amorphous InGaZnO4 of low density (5.24 g/cm³), O atom (bonded to 2 In and 2 Zn; 3.89 Å from the defect) at interstitial H (charge +1; as a hydroxyl; nearest metals In at 2.6 Å, Zn at 2.6 Å, Ga at 2.7 Å, In at 2.8 Å and Zn at 2.8 Å) by DFT-r2SCAN (remark: not checked against measurements; a learned potential made the glass; without the cell's charged background, about 0.2 eV higher per unit of positive charge; with the core hole its sign may differ) -> initial-state O 1s core-level binding energy shift relative to the O average in the defect-free film -0.08 eV, initial-state chemical shift of the O 1s XPS binding energy from the same atom's defect-free value 0.21 eV